Computed values

Formula & Case & Functional & Remark & Result \\
\hline
Ni(tmeda)(C2H4)Cl adsorbed on Al-terminated NiAl(100) & tmeda: tetramethylethylenediamine & rev-vdW-DF2 & a bond is so stretched that an adsorbate may be little more than its pieces; some starts fell apart, so it may be short-lived & shortest adsorbate-to-substrate Ni–Al bond distance 2.46 Å; shortest adsorbate-to-substrate C–Al bond distance 2.00 Å; shortest adsorbate-to-substrate Cl–Al bond distance 2.46 Å; nickel–carbon bond length in the adsorbate 1.94 Å; d_C–C of the adsorbed species 1.52 Å; d$_{max}$(C-N) within the adsorbate 1.48 Å \\
Ni(CO) adsorbed on Al-terminated Ni2Al3(10-11) & - & rev-vdW-DF2 & - & shortest adsorbate-to-substrate Ni–Al bond distance 2.32 Å; shortest bond from adsorbate Ni to surface Ni 2.54 Å; nickel–carbon bond length in the adsorbate 1.74 Å; carbon–oxygen bond length in the adsorbate 1.16 Å \\